PBEsol (partly with r2SCAN force constants) + T-matrix and Boltzmann transport run on 4H-SiC, interstitial Co atom, 4H polytype, charge +1, 2 unpaired electrons, no free-carrier scattering, 1e20 defects/cm³, direction-averaged (remark: the same calculation in r2SCAN missed its lab check on dopants that give free carriers; the defect's scattering is probably a little low; leaves out scattering by the defect's spin or reorientation) finished: lattice thermal conductivity at room temperature with defect scattering from force-constant changes only (defect mass neglected) = 325 W m⁻¹ K⁻¹